According to r2SCAN, SnCdNaKS4 in C2, #5 has an E_onset (α = 10 μm⁻¹) of 3.397 eV, an optical reflectance for 589 nm light of 15.81 %, a real part of the complex refractive index at 589 nm of 2.320, an extinction coefficient κ (λ = 589 nm) of 0.000, a real part of the complex refractive index at 193 nm of 2.019 and an extinction coefficient κ (λ = 193 nm) of 1.558. At the PBEsol level, GaAgMg2Se2S2 in Fmm2, #42 shows an E_onset (α = 10 μm⁻¹) of 2.758 eV, an optical reflectance for 589 nm light of 23.00 %, a real part of the complex refractive index at 589 nm of 2.832, an extinction coefficient κ (λ = 589 nm) of 0.165, a real part of the complex refractive index at 193 nm of 2.375 and an extinction coefficient κ (λ = 193 nm) of 1.899. According to PBEsol, Mg2Zn4Se4TeS in Cm has an E_onset (α = 10 μm⁻¹) of 2.946 eV, an optical reflectance for 589 nm light of 23.33 %, a real part of the complex refractive index at 589 nm of 2.857, an extinction coefficient κ (λ = 589 nm) of 0.173, a real part of the complex refractive index at 193 nm of 2.045 and an extinction coefficient κ (λ = 193 nm) of 1.994. At the r2SCAN level, Ca3SbBr3 in Pm-3m shows an E_onset (α = 10 μm⁻¹) of 2.486 eV, an optical reflectance for 589 nm light of 20.13 %, a real part of the complex refractive index at 589 nm of 2.611, a real part of the complex refractive index at 193 nm of 2.075 and an extinction coefficient κ (λ = 193 nm) of 0.827. At the mBJ level, Ag2MgGeSe4 in C2, #5 shows an E_onset (α = 10 μm⁻¹) of 2.209 eV, an optical reflectance for 589 nm light of 24.96 %, a real part of the complex refractive index at 589 nm of 2.969, an extinction coefficient κ (λ = 589 nm) of 0.269, a real part of the complex refractive index at 193 nm of 2.533 and an extinction coefficient κ (λ = 193 nm) of 1.707. According to DD-r2SCANH, GaInO3 in Cmc21, #36 has an E_onset (α = 10 μm⁻¹) of 5.266 eV, an optical reflectance for 589 nm light of 8.669 %, a real part of the complex refractive index at 589 nm of 1.835, an extinction coefficient κ (λ = 589 nm) of 0.000, a real part of the complex refractive index at 193 nm of 2.060 and an extinction coefficient κ (λ = 193 nm) of 0.325. At the HLE17 level, Rh3CoAs4S4 in R3, #146 shows an E_onset (α = 10 μm⁻¹) of 1.405 eV, an optical reflectance for 589 nm light of 52.95 %, a real part of the complex refractive index at 589 nm of 4.830, an extinction coefficient κ (λ = 589 nm) of 2.660, a real part of the complex refractive index at 193 nm of 1.171 and an extinction coefficient κ (λ = 193 nm) of 2.007. According to PBEsol, TeSO4 in Ima2, #46 has an E_onset (α = 10 μm⁻¹) of 3.271 eV, an optical reflectance for 589 nm light of 16.43 %, a real part of the complex refractive index at 589 nm of 2.364, an extinction coefficient κ (λ = 589 nm) of 0.000, a real part of the complex refractive index at 193 nm of 1.880 and an extinction coefficient κ (λ = 193 nm) of 1.031. At the PBEsol level, PbSnSr8O12 in R-3, #148 shows an E_onset (α = 10 μm⁻¹) of 3.119 eV, an optical reflectance for 589 nm light of 14.42 %, a real part of the complex refractive index at 589 nm of 2.225, an extinction coefficient κ (λ = 589 nm) of 0.000, a real part of the complex refractive index at 193 nm of 2.311 and an extinction coefficient κ (λ = 193 nm) of 0.776. At the PBEsol level, NaTePO5 in P-1 shows an E_onset (α = 10 μm⁻¹) of 4.159 eV, an optical reflectance for 589 nm light of 11.51 %, a real part of the complex refractive index at 589 nm of 2.027, an extinction coefficient κ (λ = 589 nm) of 0.000, a real part of the complex refractive index at 193 nm of 1.808 and an extinction coefficient κ (λ = 193 nm) of 1.302. At the SCAN+rVV10 level, SnSr2S3 in C2/c, #15 shows an E_onset (α = 10 μm⁻¹) of 2.374 eV, an optical reflectance for 589 nm light of 28.36 %, a real part of the complex refractive index at 589 nm of 3.279, an extinction coefficient κ (λ = 589 nm) of 0.031, a real part of the complex refractive index at 193 nm of 1.575 and an extinction coefficient κ (λ = 193 nm) of 1.375. According to r2SCAN, AlPt2Ti2Sb in I-42d, #122 has an E_onset (α = 10 μm⁻¹) of 1.584 eV, an optical reflectance for 589 nm light of 57.10 %, a real part of the complex refractive index at 589 nm of 5.177, an extinction coefficient κ (λ = 589 nm) of 3.180, a real part of the complex refractive index at 193 nm of 1.782 and an extinction coefficient κ (λ = 193 nm) of 2.374. According to PBEsol, SnMg3STe3 in Cm, #8 has an E_onset (α = 10 μm⁻¹) of 1.523 eV, an optical reflectance for 589 nm light of 39.73 %, a real part of the complex refractive index at 589 nm of 3.913, an extinction coefficient κ (λ = 589 nm) of 1.353, a real part of the complex refractive index at 193 nm of 1.343 and an extinction coefficient κ (λ = 193 nm) of 2.475. According to PBEsol, Lu2ZrTiO7 in Imma has an E_onset (α = 10 μm⁻¹) of 3.286 eV, an optical reflectance for 589 nm light of 17.59 %, a real part of the complex refractive index at 589 nm of 2.445, an extinction coefficient κ (λ = 589 nm) of 0.000, a real part of the complex refractive index at 193 nm of 2.731 and an extinction coefficient κ (λ = 193 nm) of 1.038. According to r2SCAN, Sr2TeSeV4O16 in C2/m has an E_onset (α = 10 μm⁻¹) of 2.342 eV, an optical reflectance for 589 nm light of 22.41 %, a real part of the complex refractive index at 589 nm of 2.795 and a real part of the complex refractive index at 193 nm of 2.330. According to N12, the Al_{Ga}^× defect in Al5Ga2InN8 in C222, #21 (calculated in a cell of 32 atoms) has an E_onset (α = 10 μm⁻¹) of 4.008 eV, an optical reflectance for 589 nm light of 16.38 %, a real part of the complex refractive index at 589 nm of 2.360, an extinction coefficient κ (λ = 589 nm) of 0.000, a real part of the complex refractive index at 193 nm of 2.788 and an extinction coefficient κ (λ = 193 nm) of 1.254. According to r2SCAN+D3(BJ), MgCa2TeS2 in Immm, #71 has an E_onset (α = 10 μm⁻¹) of 3.544 eV, an optical reflectance for 589 nm light of 19.16 %, a real part of the complex refractive index at 589 nm of 2.557, an extinction coefficient κ (λ = 589 nm) of 0.000, a real part of the complex refractive index at 193 nm of 2.509 and an extinction coefficient κ (λ = 193 nm) of 1.852. At the r2SCAN level, Sc4SiGe3O14 in R-3m, #166 shows an E_onset (α = 10 μm⁻¹) of 5.146 eV, an optical reflectance for 589 nm light of 12.74 %, a real part of the complex refractive index at 589 nm of 2.110, an extinction coefficient κ (λ = 589 nm) of 0.000, a real part of the complex refractive index at 193 nm of 2.446 and an extinction coefficient κ (λ = 193 nm) of 1.114. At the PBEsol level, alpha-PbO2-type GeO2 shows an E_onset (α = 10 μm⁻¹) of 4.591 eV, an optical reflectance for 589 nm light of 15.17 %, a real part of the complex refractive index at 589 nm of 2.274, an extinction coefficient κ (λ = 589 nm) of 0.063, a real part of the complex refractive index at 193 nm of 2.452 and an extinction coefficient κ (λ = 193 nm) of 0.601. Experiment gives GeO2 (amorphous) a refractive index of 1.607 (at 589 nm). At the r2SCAN level, SnZn2GeN4 in Pmn21, #31 shows an E_onset (α = 10 μm⁻¹) of 3.192 eV, an optical reflectance for 589 nm light of 19.22 %, a real part of the complex refractive index at 589 nm of 2.531, an extinction coefficient κ (λ = 589 nm) of 0.254, a real part of the complex refractive index at 193 nm of 2.408 and an extinction coefficient κ (λ = 193 nm) of 1.201. According to rSCAN, W2ZrO8 in C2/m, #12 has an E_onset (α = 10 μm⁻¹) of 3.837 eV, an optical reflectance for 589 nm light of 12.85 %, a real part of the complex refractive index at 589 nm of 2.118, an extinction coefficient κ (λ = 589 nm) of 0.000, a real part of the complex refractive index at 193 nm of 1.944 and an extinction coefficient κ (λ = 193 nm) of 0.895. At the PBEsol level, BeAg2SiTeSe3 in P1 shows an E_onset (α = 10 μm⁻¹) of 2.080 eV, an optical reflectance for 589 nm light of 36.34 %, a real part of the complex refractive index at 589 nm of 3.959, an extinction coefficient κ (λ = 589 nm) of 0.534, a real part of the complex refractive index at 193 nm of 1.900 and an extinction coefficient κ (λ = 193 nm) of 2.025. According to r2SCANh, ordered Hf0.25Zr0.75O2 in Pm, #6 has an E_onset (α = 10 μm⁻¹) of 5.920 eV, an optical reflectance for 589 nm light of 15.73 %, a real part of the complex refractive index at 589 nm of 2.315, an extinction coefficient κ (λ = 589 nm) of 0.000, a real part of the complex refractive index at 193 nm of 3.239 and an extinction coefficient κ (λ = 193 nm) of 0.398. At the GW (G0W0@HSE06) level, Ta2Sr3O8 in R-3m, #166 shows an E_onset (α = 10 μm⁻¹) of 7.548 eV, an optical reflectance for 589 nm light of 8.619 %, a real part of the complex refractive index at 589 nm of 1.831, an extinction coefficient κ (λ = 589 nm) of 0.000, a real part of the complex refractive index at 193 nm of 2.185 and an extinction coefficient κ (λ = 193 nm) of 0.000.